Computed values

* tetragonal lanthanum disilicide (space group I41/amd), V_{Si} defect: RPBE + dilute-defect thermodynamics (remark: not checked against measurements) effective formation energy at low temperature (stoichiometric crystal) 0.75 eV
* Al3Zr (space group I4/mmm), Zr on Al's site, the 4e Al site, D023 structure: PBEsol + dilute-defect thermodynamics (remark: not checked against measurements) effective formation energy at low temperature (stoichiometric crystal) 1.58 eV
* Pd2Si (space group P-62m), interstitial Pd: RPBE + dilute-defect thermodynamics (remark: not checked against measurements; the crystal distorts easily, so it may depend on the cell; a host atom left its site as it relaxed; may depend on the cell's size) effective formation energy at low temperature (stoichiometric crystal) 0.67 eV
* orthorhombic Al6Re (space group Cmcm), Re_{i} defect: PBEsol + dilute-defect thermodynamics (remark: not checked against measurements; a host atom left its site as it relaxed; may depend on the cell's size) effective formation energy at low temperature (stoichiometric crystal) 2.60 eV
* hexagonal pentatitanium trisilicide (space group P63/mcm), Si_{Ti} defect, the 6g Ti site: RPBE + dilute-defect thermodynamics (remark: not checked against measurements) effective formation energy at low temperature (stoichiometric crystal) 4.02 eV
* tetragonal pentamolybdenum trisilicide (space group I4/mcm), V_{Si} defect, the 8h Si site: PBEsol + dilute-defect thermodynamics (remark: not checked against measurements) effective formation energy at low temperature (stoichiometric crystal) 2.30 eV
* cubic Al3Li (space group Pm-3m), Li_{i} defect: RPBE + dilute-defect thermodynamics (remark: not checked against measurements; a host atom left its site as it relaxed; defects are too plentiful for the dilute model) effective formation energy at low temperature (stoichiometric crystal) 2.00 eV
* Al3Ta (space group I4/mmm), Al on Ta's site, D022 structure: PBEsol + dilute-defect thermodynamics (remark: not checked against measurements) effective formation energy at low temperature (stoichiometric crystal) 2.18 eV
* RuAl (space group Pm-3m), Al vacancy: r2SCAN + dilute-defect thermodynamics (remark: not checked against measurements; it's magnetic in only some functionals) effective formation energy at low temperature (stoichiometric crystal) 3.31 eV
* Ni5Al3 (space group Cmmm), Ni on Al's site, the 4j Al site, with the a axis shorter than b: RPBE + dilute-defect thermodynamics (remark: not checked against measurements) effective formation energy at low temperature (stoichiometric crystal) 0.94 eV
* Al3Hf (space group I4/mmm), Hf on Al's site, the 2b Al site, D022 structure: r2SCAN + dilute-defect thermodynamics (remark: not checked against measurements) effective formation energy at low temperature (stoichiometric crystal) 0.97 eV
* trigonal Al3Pt2 (space group P-3m1), Al_{i} defect: PBEsol + dilute-defect thermodynamics (remark: not checked against measurements) effective formation energy at low temperature (stoichiometric crystal) 1.24 eV
* hexagonal niobium disilicide (space group P6222), V_{Si} defect: r2SCAN + dilute-defect thermodynamics (remark: not checked against measurements) effective formation energy at low temperature (stoichiometric crystal) 2.37 eV
* tetragonal pentatungsten trisilicide (space group I4/mcm), W_{i} defect, having pushed one Si off its site: PBEsol + dilute-defect thermodynamics (remark: not checked against measurements; may not be converged with the cell's size) effective formation energy at low temperature (stoichiometric crystal) 5.43 eV
* AuAl (space group P21/m), Au on Al's site, the 2e Al site whose nearest neighbor is Au at 2.61 Å, cell with β = 92°: PBEsol + dilute-defect thermodynamics (remark: not checked against measurements) effective formation energy at low temperature (stoichiometric crystal) 0.95 eV
* Al2Sc (space group Fd-3m), Al vacancy: r2SCAN + dilute-defect thermodynamics (remark: not checked against measurements) effective formation energy at low temperature (stoichiometric crystal) 1.60 eV
* cubic rhodium silicide (space group P213), V_{Si} defect: r2SCAN + dilute-defect thermodynamics (remark: not checked against measurements) effective formation energy at low temperature (stoichiometric crystal) 1.12 eV
* monoclinic AlCu (space group C2/m), V_{Al} defect, the 4i Al site whose nearest neighbor is Cu at 2.43 Å, cell with β = 125°: PBEsol + dilute-defect thermodynamics (remark: not checked against measurements) effective formation energy at low temperature (stoichiometric crystal) 1.49 eV
* Al2Ca (space group Fd-3m), Al vacancy: r2SCAN + dilute-defect thermodynamics (remark: not checked against measurements) effective formation energy at low temperature (stoichiometric crystal) 1.36 eV
* orthorhombic dinickel silicide (space group Pnma), Ni_{i} defect: RPBE + dilute-defect thermodynamics (remark: not checked against measurements; a host atom left its site as it relaxed; may depend on the cell's size) effective formation energy at low temperature (stoichiometric crystal) 3.07 eV
* Al5Mo (space group R-3c), Mo vacancy: PBEsol + dilute-defect thermodynamics (remark: not checked against measurements) effective formation energy at low temperature (stoichiometric crystal) 1.26 eV
* RuSi (space group Pm-3m), Si on Ru's site: PBEsol + dilute-defect thermodynamics (remark: not checked against measurements) effective formation energy at low temperature (stoichiometric crystal) 2.94 eV
* cubic purple plague (space group Fm-3m), Au_{i} defect: RPBE + dilute-defect thermodynamics (remark: not checked against measurements) effective formation energy at low temperature (stoichiometric crystal) 1.32 eV
* cubic AlMo3 (space group Pm-3n), Al_{i} defect: r2SCAN + dilute-defect thermodynamics (remark: not checked against measurements; a host atom left its site as it relaxed; may not be converged with the cell's size) effective formation energy at low temperature (stoichiometric crystal) 7.28 eV
* orthorhombic yttrium monosilicide (space group Cmcm), V_{Si} defect: RPBE + dilute-defect thermodynamics (remark: not checked against measurements; it's magnetic in only some functionals) effective formation energy at low temperature (stoichiometric crystal) 1.93 eV
* Al5W (space group P6322), W on Al's site, the 2d Al site: r2SCAN + dilute-defect thermodynamics (remark: not checked against measurements) effective formation energy at low temperature (stoichiometric crystal) 1.86 eV
* trigonal Al3Cu2 (space group P-3m1), V_{Al} defect, the 1a Al site: r2SCAN + dilute-defect thermodynamics (remark: not checked against measurements) effective formation energy at low temperature (stoichiometric crystal) 0.57 eV
* PtAl2 (space group Fm-3m), Al on Pt's site: RPBE + dilute-defect thermodynamics (remark: not checked against measurements) effective formation energy at low temperature (stoichiometric crystal) 1.21 eV
* orthorhombic nickel monosilicide (space group Pnma), Ni_{Si} defect: RPBE + dilute-defect thermodynamics (remark: not checked against measurements) effective formation energy at low temperature (stoichiometric crystal) 1.54 eV
* orthorhombic Ru2Si (space group Pnma), V_{Ru} defect, the 4c Ru site whose nearest neighbor is Si at 2.44 Å: r2SCAN + dilute-defect thermodynamics (remark: not checked against measurements) effective formation energy at low temperature (stoichiometric crystal) 1.48 eV
* orthorhombic hafnium monosilicide (space group Pnma), V_{Si} defect: RPBE + dilute-defect thermodynamics (remark: not checked against measurements) effective formation energy at low temperature (stoichiometric crystal) 1.95 eV
* orthorhombic zirconium monosilicide (space group Cmcm), Zr_{Si} defect: PBEsol + dilute-defect thermodynamics (remark: not checked against measurements) effective formation energy at low temperature (stoichiometric crystal) 5.22 eV